First-principles data

*Ru(CH₂CHCHCH₂) + *O → *Ru(CH₂CHCHCH) + *OH on Ru(101̄5) by rev-vdW-DF2 (remark: this method missed its lab check) → activation barrier with respect to the separately adsorbed reactants 1.88 eV
the reaction MoF5* + B* → MoF4* + BF* on Mo(110) precovered with 23.2 B per nm², 1.12 nm² cell by rev-vdW-DF2 (remark: this method missed its lab check on clean surfaces' barriers; a ligand has nearly left the adsorbed molecule; the barrier may be too high, as the path starts above the reactants' lowest state; only an estimate, as no saddle converged) → activation barrier with respect to the separately adsorbed reactants 1.41 eV